vanadium tungsten molybdenum telluride (V$_2$WMoTe$_8$) in Pmm2 / r2SCAN+rVV10 / density of states within about 0.4 eV of the Fermi level 0.404 states/eV per atom / largest spin moment on one atom 1.342 μB
intermetallic VMoIr$_6$ in P-6m2 / DFT (LDA) / density of states within about 0.4 eV of the Fermi level 0.547 states/eV per atom
AlNb$_4$C$_3$ MAX phase, substitutional Si on the C site (Si$_{\mathrm{C}}$) (site 1 of 2), 4.17% Si / DFT (r2SCAN) / lattice constant a 3.160 Å / lattice constant c 24.34 Å / mean distance from the doped site to its 6 nearest neighbours 2.404 Å / change in volume per atom 1.412 %
A15 Ta3Au in Pm-3n / r2SCAN-L / density of states within about 0.4 eV of the Fermi level 1.111 states/eV per atom
V4N3 in I4/mmm, Ti substituting for V (5-fold site), 1 in 20 / hybrid DFT (HSE06) (remark: doubtful: it includes the strain energy of another functional's geometry) / substitution energy -1.2 eV
Mn2ZrWO8 in Cmmm, (010) surface, 7.0 Å film / DFT (r2SCAN) (remark: not the ground state) / surface energy 0.3 J/m²
intermetallic ZrAuIn in F-43m, substitutional Cd on the In site (Cd$_{\mathrm{In}}$), 1 in 8 / DFT (PBEsol) (remark: doubtful) / net spin moment of the cell 0.364 μB / largest spin moment on one atom 0.044 μB
intermetallic Au$_8$Cu$_7$Mo in Fmmm, close pair / hybrid DFT (HSE06) / density of states within about 0.4 eV of the Fermi level 0.299 states/eV per atom
KNbO3 in P4mm, F substituting for O (next to 2 Nb), 1 in 24 / hybrid DFT (HSE06) (remark: doubtful) / substitution energy -0.7 eV
Sc2MnS4 in Fd-3m, neutral Li interstitial, 28-atom cell / DFT (r2SCAN) (remark: not the ground state; doubtful: the moment doesn't fit the electron count, so bands are partly filled on this k-mesh) / calculated widest gap near the Fermi level 1.176 eV / calculated gap between filled and empty levels 0.000 eV
Sr$_2$OBr$_2$ in Ibam, substitutional P on the O site (P$_{\mathrm{O}}$), 1 in 6 / DFT (r2SCAN) / lattice constant a 7.289 Å / lattice constant b 11.89 Å / lattice constant c 6.767 Å / mean distance from the doped site to its 4 nearest neighbours 2.934 Å / change in volume per atom 6.640 %
BaMgAu in P31m / MS1 / density of states within about 0.4 eV of the Fermi level 0.662 states/eV per atom
iron cobalt silicide (FeCoSi) in Pnma / HISS / calculated band gap 0.0 eV
intermetallic Sr$_3$Ca$_5$ in Cmmm, substitutional Na on the Ca site (Na$_{\mathrm{Ca}}$) (site 2 of 3), 1 in 20 / DFT (PBEsol) / substitution energy 0.2 eV
MnNi4Si4Ge2 in C2 / hybrid DFT (HSE06) / density of states within about 0.4 eV of the Fermi level 0.262 states/eV per atom / spin polarisation near the Fermi level -14.90 % / largest spin moment on one atom 4.350 μB
intermetallic MgScIrNi (110) surface in F-43m, 4.4 Å film / DFT (r2SCAN) / surface energy 1.5 J/m²
intermetallic CoAl$_5$ (10-10) surface in P-3m1, 12.1 Å film / DFT (PBEsol) / magnetic moment 0.1 μB per atom
intermetallic Sc$_5$Cu$_2$ in C2/c, neutral vacant Cu site (Va$_{\mathrm{Cu}}$), 28-atom cell / optB88-vdW / density of states within about 0.4 eV of the Fermi level 1.172 states/eV per atom
TaV5C4 in C2/m, (100) surface, 6.1 Å film / DFT (r2SCAN) / mean distance to the nearest neighbour 2.009 Å / distance between the film's outermost nuclei 4.551 Å / shortest distance between two atoms 1.975 Å
titanium platinum carbide (Ti$_3$PtC$_2$) in P6$_3$/mmc, substitutional Si on the C site (Si$_{\mathrm{C}}$), 1 in 16 / TM / density of states within about 0.4 eV of the Fermi level 0.552 states/eV per atom
Ta2NbW5 in I4/mmm, (100) surface, 11.3 Å film / rev-vdW-DF2 (remark: doubtful: it includes the strain energy of another functional's geometry) / surface energy 3.4 J/m²
intermetallic ZrTi$_4$Ir (010) surface in C2/m, 4.5 Å film / DFT (r2SCAN) / calculated band gap 0.0 eV
Mg6IrZn in I4/mmm, Cu substituting for Zn, 1 in 9 / DFT (r2SCAN) / density of states within about 0.4 eV of the Fermi level 0.293 states/eV per atom
intermetallic BaZn$_2$Al$_5$ (100) surface in Immm, 10.6 Å film / DFT (r2SCAN) / surface energy 0.7 J/m²